Task: estimate the PBE result for SiGe (R-3m).
Answer: lattice constant a 3.967 Å, lattice constant c 19.45 Å, crystal density 3.785 g/cm3, average nearest-neighbor distance ⟨d_NN⟩ 2.420 Å and shortest interatomic distance involving Si 2.409 Å

Task: estimate the PBEsol result for InGaAl2P4 (P3m1) (-1.5% isotropic strain within the (0001) plane).
Answer: lattice constant a 3.863 Å, lattice constant c 13.03 Å, crystal density 3.573 g/cm3, average nearest-neighbor distance ⟨d_NN⟩ 2.374 Å, shortest Al nearest-neighbour distance 2.354 Å and d_max from Al to its first coordination shell 2.372 Å

Task: estimate the rev-vdW-DF2 result for WMoSe3Te (P3m1).
Answer: lattice constant a 3.361 Å, lattice constant c 13.30 Å, crystal density 8.222 g/cm3 and average nearest-neighbor distance ⟨d_NN⟩ 2.579 Å

Q: What does PBE give for ScInN2 (R-3m) (-1% isotropic strain within the (10-10) plane)?
A: The lattice constant a is 3.292 Å, the lattice constant c is 15.61 Å, the crystal density is 6.437 g/cm3, the average nearest-neighbor distance ⟨d_NN⟩ is 2.270 Å, the shortest Sc nearest-neighbour distance is 2.251 Å and the d_max from Sc to its first coordination shell is 2.274 Å.

Task: estimate the rev-vdW-DF2 result for WNbSe2Te2 (P3m1) (-0.8% isotropic strain within the (0001) plane).
Answer: lattice constant a 3.467 Å, lattice constant c 27.07 Å, crystal density 8.131 g/cm3, average nearest-neighbor distance ⟨d_NN⟩ 2.656 Å, shortest Se nearest-neighbour distance 2.564 Å and d_max from Se to its first coordination shell 2.611 Å

Task: estimate the PBEsol result for InAlN2 (P3m1) (+1% isotropic strain within the (0001) plane).
Answer: lattice constant a 3.340 Å, lattice constant c 5.417 Å, crystal density 5.387 g/cm3, average nearest-neighbor distance ⟨d_NN⟩ 1.960 Å, shortest Al nearest-neighbour distance 1.869 Å and d_max from Al to its first coordination shell 2.000 Å

Task: estimate the PBEsol result for CdHgSTe (P4/mmm) (external pressure of 3 GPa).
Answer: lattice constant a 3.996 Å, lattice constant c 5.743 Å, crystal density 8.556 g/cm3, average nearest-neighbor distance ⟨d_NN⟩ 2.826 Å, shortest Hg nearest-neighbour distance 2.826 Å and d_max from Hg to its first coordination shell 2.872 Å

Task: estimate the PBE result for SnSi5C6 (P3m1) (+1.5% isotropic strain within the (0001) plane).
Answer: lattice constant a 3.224 Å, lattice constant c 15.63 Å, crystal density 3.909 g/cm3, average nearest-neighbor distance ⟨d_NN⟩ 1.912 Å, shortest C nearest-neighbour distance 1.861 Å and d_max from C to its first coordination shell 2.074 Å

Task: estimate the r²SCAN result for MgZnHgTe3 (Imm2).
Answer: lattice constant a 4.505 Å, unit-cell edge length b 4.521 Å, lattice constant c 19.17 Å, crystal density 5.727 g/cm3, average nearest-neighbor distance ⟨d_NN⟩ 2.736 Å and shortest Hg nearest-neighbour distance 2.827 Å

Q: What does r²SCAN give for ScInGa2O6 (R3)?
A: The lattice constant a is 5.224 Å, the lattice constant c is 13.81 Å, the crystal density is 6.032 g/cm3, the average nearest-neighbor distance ⟨d_NN⟩ is 1.973 Å, the shortest In nearest-neighbour distance is 2.114 Å and the d_max from In to its first coordination shell is 2.252 Å.

Q: What does PBE+U give for Sr4NdMn5O15 (C2/m)?
A: The lattice constant a is 16.46 Å, the unit-cell edge length b is 5.476 Å, the lattice constant c is 6.706 Å and the β (conventional cell) is 105.9 degrees.

Task: estimate the r2SCAN+rVV10 result for NbZr2S6 (P-3m1) (external pressure of 3 GPa).
Answer: lattice constant a 3.535 Å, lattice constant c 16.85 Å, crystal density 4.258 g/cm3, average nearest-neighbor distance ⟨d_NN⟩ 2.520 Å and average Zr-site bond length (6 nearest neighbors) 2.531 Å

Q: What does PBEsol give for wurtzite BeO ([11-20] axis strained uniaxially by +1%)?
A: The lattice constant a is 2.697 Å, the lattice constant c is 4.371 Å, the crystal density is 2.997 g/cm3, the average nearest-neighbor distance ⟨d_NN⟩ is 1.646 Å, the shortest O nearest-neighbour distance is 1.646 Å and the d_max from O to its first coordination shell is 1.654 Å.
In the lab, unstrained BeO (hP4, P63mc) shows a = 2.7 Å. In the lab, unstrained BeO (wurtzite, P63mc) shows a density of 3.01 g/cm³ (X-ray density).

Task: estimate the PBE+U result for Na2AgCrO3 (P-1).
Answer: lattice constant a 5.471 Å, unit-cell edge length b 5.676 Å and lattice constant c 6.385 Å

Q: What does PBE give for NaLaZr2O6 (I-42m) (-2% isotropic strain within the (001) plane)?
A: The lattice constant a is 5.611 Å, the lattice constant c is 8.479 Å, the crystal density is 5.477 g/cm3, the average nearest-neighbor distance ⟨d_NN⟩ is 2.175 Å, the shortest Na nearest-neighbour distance is 2.673 Å and the d_max from Na to its first coordination shell is 2.806 Å.

Q: What does r²SCAN give for HfZr3N4 (C2/m) ([010] axis strained uniaxially by +2.4%)?
A: The lattice constant a is 10.63 Å, the unit-cell edge length b is 3.306 Å, the lattice constant c is 5.571 Å, the crystal density is 8.749 g/cm3, the average nearest-neighbor distance ⟨d_NN⟩ is 2.261 Å and the shortest Zr nearest-neighbour distance is 2.287 Å.